Computed values

* La4MgAg (space group P4/mmm): r2SCAN unscreened plasma energy of free electrons 3.45 eV, least unscreened plasma energy over polarisations 2.89 eV, lowest plasmon 10.45 eV, plasmonic quality −ε1/ε2 at 633 nm 0.45, sunlight absorbed by an opaque piece 36 %, daylight through a 10 nm film 25 %
* yttrium aluminum germanide YAl2Ge2 (space group P-3m1): r2SCAN unscreened plasma energy of free electrons 4.78 eV, least unscreened plasma energy over polarisations 1.83 eV, lowest plasmon 15.39 eV, interband onset 0.33 eV, sunlight absorbed by an opaque piece 49 %, daylight through a 10 nm film 28 %
* PdPt9Al2 intermetallic (space group P4/mmm): r2SCAN unscreened plasma energy of free electrons 4.31 eV, least unscreened plasma energy over polarisations 3.67 eV, lowest plasmon 21.62 eV, plasmonic quality −ε1/ε2 at 633 nm 0.34, sunlight absorbed by an opaque piece 31 %, daylight through a 10 nm film 18 %
* Sr3Zn7Ga4 intermetallic (space group C2/m): r2SCAN unscreened plasma energy of free electrons 4.19 eV, least unscreened plasma energy over polarisations 3.83 eV, lowest plasmon 11.94 eV, plasmonic quality −ε1/ε2 at 633 nm 0.45, sunlight absorbed by an opaque piece 34 %, daylight through a 10 nm film 20 %
* WPdB (space group Cmcm): r2SCAN unscreened plasma energy of free electrons 5.15 eV, least unscreened plasma energy over polarisations 3.77 eV, lowest plasmon 21.84 eV, sunlight absorbed by an opaque piece 39 %, daylight through a 10 nm film 16 %, width of hyperbolic range 0.00 eV
* AgAl intermetallic (space group Pmmn): r2SCAN unscreened plasma energy of free electrons 6.09 eV, least unscreened plasma energy over polarisations 5.50 eV, plasmonic quality −ε1/ε2 at 633 nm 0.43, sunlight absorbed by an opaque piece 29 %, daylight through a 10 nm film 13 %, mean interband ε2 from 800 to 2500 nm 47
* Hf5Si4 (space group P63/mcm): r2SCAN unscreened plasma energy of free electrons 3.38 eV, least unscreened plasma energy over polarisations 2.56 eV, lowest plasmon 18.74 eV, sunlight absorbed by an opaque piece 46 %, daylight through a 10 nm film 22 %, width of hyperbolic range 0.00 eV
* ScZrIn6 intermetallic (space group P4/mmm): r2SCAN unscreened plasma energy of free electrons 5.36 eV, least unscreened plasma energy over polarisations 5.30 eV, lowest plasmon 12.53 eV, plasmonic quality −ε1/ε2 at 633 nm 0.17, sunlight absorbed by an opaque piece 34 %, daylight through a 10 nm film 17 %
* LaScMg6 intermetallic (space group P4/mmm): r2SCAN unscreened plasma energy of free electrons 3.35 eV, least unscreened plasma energy over polarisations 3.25 eV, lowest plasmon 11.08 eV, plasmonic quality −ε1/ε2 at 633 nm 0.39, sunlight absorbed by an opaque piece 37 %, daylight through a 10 nm film 32 %
* lanthanum rhodium iridium selenide La4RhIrSe2 (space group P2/m): r2SCAN+rVV10 unscreened plasma energy of free electrons 3.56 eV, least unscreened plasma energy over polarisations 3.47 eV, lowest plasmon 11.05 eV, sunlight absorbed by an opaque piece 62 %, daylight through a 10 nm film 39 %, width of hyperbolic range 0.00 eV
* Y5Pd4In intermetallic (space group P4/mmm): r2SCAN unscreened plasma energy of free electrons 4.91 eV, least unscreened plasma energy over polarisations 4.08 eV, lowest plasmon 11.24 eV, plasmonic quality −ε1/ε2 at 633 nm 0.22, sunlight absorbed by an opaque piece 42 %, daylight through a 10 nm film 40 %
* barium lanthanum oxide Ba3LaO4 (space group C2/m): r2SCAN unscreened plasma energy of free electrons 3.52 eV, least unscreened plasma energy over polarisations 3.37 eV, lowest plasmon 1.78 eV, width of clear window above plasmon 2.67 eV, sunlight absorbed by an opaque piece 56 %, daylight through a 10 nm film 96 %